Calculated properties

Calculations on a 5-layer stack of WSe2 in AbA BcB CbC BcB CbC stacking (sites lettered from the bottom, anions in capitals) with LDA (remark: not checked against measurements) yield an interlayer distance between the facing atomic planes of layers 1 and 2 from the bottom of 3.082 angstrom, an interlayer distance between the facing atomic planes of layers 2 and 3 from the bottom of 3.073 angstrom, an interlayer distance between the facing atomic planes of layers 3 and 4 from the bottom of 3.075 angstrom and an interlayer distance between the facing atomic planes of layers 4 and 5 from the bottom of 3.067 angstrom.

Calculations on a 5-layer stack of WS2 in AbA CaC AbA BaB AcA stacking (sites labeled bottom to top, uppercase for anions and lowercase for cations) with r²SCAN+rVV10 yield an interlayer distance between the facing atomic planes of layers 1 and 2 from the bottom of 3.129 angstrom, an interlayer distance between the facing atomic planes of layers 2 and 3 from the bottom of 3.119 angstrom, an interlayer distance between the facing atomic planes of layers 3 and 4 from the bottom of 3.127 angstrom and an interlayer distance between the facing atomic planes of layers 4 and 5 from the bottom of 3.129 angstrom.